oxygen vacancy in a metal-insulator-metal structure with amorphous ZrO₂ and Pt(111) electrodes, 3-fold Zr-coordinated site in a-ZrO₂, 3.9 Å from the electrode's outermost plane at interface 1, 9.9×10¹³ cm⁻²
functional: HSE06
remark: one site in one model; includes another atom's leaving its site; run without spin
Bader electron transfer from the defect to the electrode: 0.87
shortest distance across the vacancy, Zr-Zr: 3.60 Å

cubic indium phosphide (space group F4̄3m), Fᵢ, defect charge -1, carrier-phonon scattering not included
functional: HSE06 (partly with r2SCAN force constants) + T-matrix and Boltzmann transport
remark: the same calculation in r2SCAN missed its lab check on dopants that give free carriers; the defect's scattering is probably a little low
phonon thermal conductivity at 300 K and a defect density of 1 × 10¹⁷ cm⁻³: 71.6 W m-1 K-1
phonon thermal conductivity at 300 K and a defect density of 1 × 10¹⁸ cm⁻³: 70.8 W m-1 K-1
kL (300 K, defect conc. 1e19 cm⁻³): 64.1 W m-1 K-1
lattice thermal conductivity κL (300 K, 1e20 defects/cm³): 39.2 W m-1 K-1
lattice thermal conductivity κL (300 K, 1e21 defects/cm³): 16.5 W m-1 K-1

β-Si3N4 (space group P63/m), Bi on Si's site
functional: DD-RSH-CAM
remark: a charge may not be stable; the carriers may be the host's own; a further charge may be stable; this method missed its lab check
lowest value of q among the stable charge states: -5 e

isolated neutral Mg–Cd diatomic system, zero of energy at infinitely separated atoms, lowest electronic state obtained
functional: scalar-relativistic MP2
remark: not checked against measurements
interaction energy at a separation of 3 Å: 0.049 eV

o-HfO₂ (Pca2₁, polar), (111) film, -2% biaxial strain, single domain, axis 1 = long axis, axis 3 ∥ P (fluorite reference)
functional: r2SCAN
remark: not checked against measurements
piezoelectric coefficient e33: -1.55 C m⁻²
piezoelectric coefficient e31: -1.35 C m⁻²
piezoelectric coefficient e32: -1.50 C m⁻²
piezoelectric coefficient e15: -0.17 C m⁻²
piezoelectric coefficient e24: 0.69 C m⁻²

[TeCl₃(OH)(H₂O)] dissolved in water, distorted SPY-5, singlet
functional: B3LYP-D4/C-PCM with no outer waters
min. bond length (Te-Cl): 2.436 Å
longest Te–Cl bond: 2.555 Å
length of the Te–O(H) bond: 1.958 Å
bond length R(Te–OH₂): 2.478 Å

In₂O₃ with an amorphous structure, O atom (neighbours In at 2.13 Å (which has 6 O), In at 2.15 Å (5 O), In at 2.18 Å (6 O), In at 2.43 Å (5 O); 3.04 Å from the defect) at an O vacancy (charge +2; the missing O was bonded to 3 In; nearest metals In at 2.1 Å, In at 2.5 Å, In at 3.3 Å, In at 3.4 Å and In at 3.5 Å)
functional: r2SCAN ΔSCF
remark: not checked against measurements; a learned potential made the glass; includes a lasting rearrangement of the glass; without the cell's charged background, about 0.2 eV higher per unit of positive charge
O 1s binding energy relative to the average for oxygen in the defect-free film: 0.35 eV

InGaZnO₄ (amorphous, 6.9 surface OH per nm²), N atom (in a molecule with no bond to the surface; bonded to H and 2 Si; accepting an H bond from O, donating an H bond to O) of intact adsorbed SiMe3(NHSiMe3), adsorption density 0.86 nm⁻²
functional: r2SCAN+rVV10
remark: one small patch, and a learned potential made the glass; the surface is metastable, as it has a lower form
r(N-H): 1.03 Å
N-Si bond length (min): 1.75 Å
longest N–Si bond length: 1.76 Å
d(H···A) of the H-bond accepted from O: 1.76 Å
H···O distance of the donated hydrogen bond: 1.98 Å
vertical offset Δz from the highest non-H atom of the pre-adsorption surface: 0.9 Å